First-principles data

Formula  Symmetry  Functional  Shear elastic modulus [GPa]  E [GPa]  Poisson coefficient  ρ$_{calc}$ [g/cm³]  Hydrostatic bulk modulus [GPa]  Elastic anisotropy index Aᵁ
orthorhombic GaPdY  Pnma  r2SCAN  27.5  75.8  0.38  7.49  102  1.5
orthorhombic Ga$_3$ZnZr$_4$  Pmm2  r2SCAN  69.3  174  0.26  6.91  119  1.4
tetragonal SnPtNi$_2$  P4/mmm  r2SCAN  83.9  221  0.31  12.9  198  0.23
Y3CoSi2  Pnma  r2SCAN  47.2  118  0.25  4.83  76.7  0.44
rhombohedral AgPt$_2$Ba$_6$  R3  r2SCAN  8.3  21.4  0.29  5.21  16.6  0.25
orthorhombic Mn$_{12}$Gd  Imm2  r2SCAN  60.0  138  0.15  6.49  65.8  0.33
orthorhombic Zn$_5$Rh$_6$Si  Immm  r2SCAN  90.2  236  0.31  10.3  205  0.28
orthorhombic CuLa$_3$O$_6$  Cmc2$_1$  r2SCAN  38.7  105  0.35  6.05  115  0.52
SrMg3  R-3m  r2SCAN  18.2  45.2  0.24  2.25  29.2  0.13
Ca2Mg17  R-3m  r2SCAN  24.4  59.4  0.22  1.73  35.3  0.07
cubic AuNi$_4$Lu  F$\bar{4}$3m  r2SCAN  79.1  206  0.30  12.5  171  0.04
tetragonal Ni$_5$HfSc$_4$  P4/mmm  r2SCAN  51.2  135  0.32  6.90  123  0.00